Calculated properties

- In_Ta in a-Ni₅₀Ta₅₀, mean over sites: DFT (r2SCAN) (remark: not checked against measurements; a learned potential made the glass; only 2 sites gave a value; sites were chosen for an easy hop of the host's atom) impurity–vacancy binding energy with a neighboring V_Ta (positive values mean attraction) 0.55 eV, energy barrier for hopping into an adjacent Ta vacancy 0.12 eV
- reconstructed clean m-HfO₂(001) surface, subsequently with O exchanged for 2 F (8.5 per nm²), recoil ejection of HfF5 from the surface, kick along the outward normal to the group HfF5 as a whole with ligands that it shared with its neighbours, which has 1 Hf-O, 1 Hf-F and 5 F-Hf bonds to the surface and whose Hf lies 1.57 Å below the highest atom, 1.06 nm² cell at 0 K: r2SCAN molecular dynamics (remark: not checked against measurements; may be off, as the trajectory didn't conserve energy well) estimated final outward KE of escaped HfF₄ following a recoil of 9.425 eV 0.22 eV
- Ta in P42/mnm, Mn on Ta's site, the lowest of the inequivalent sites: PBEsol on r2SCAN geometries (remark: not checked against measurements) Mn defect formation energy (reference: elemental bulk Mn) -0.07 eV
- TiN in Fm-3m, cleavage through a sheet of S on N sites in the (100) plane, 2.79 S per nm² or 1 per 4 primitive cells of the plane, neutral cell, cut between atomic planes 2.12 Å apart, with Ti and N outermost on both sides: DFT (r2SCAN) cohesive stress at a rigid separation of 0.25 Å 25.3 GPa, cohesive stress at a rigid separation of 0.37 Å 27.2 GPa, cohesive stress at a rigid separation of 0.45 Å 26.7 GPa, cohesive stress at a rigid separation of 0.65 Å 22.3 GPa, cohesive stress at a rigid separation of 0.9 Å 15.5 GPa, cohesive stress at a rigid separation of 1.4 Å 6.64 GPa